Computed values

According to r2SCAN with semicore states, a Zn atom (bonded to 4 O at 1.91 to 2.09 Å) in underdense amorphous InGaZnO4 of density 5.53 g/cm³ (defect-free, quenched sample 3) (remark: such values missed their lab check; a learned potential made the glass; the sign means little, as η is near 1) has a quadrupole coupling C_Q of ⁶⁷Zn of 28.7 MHz.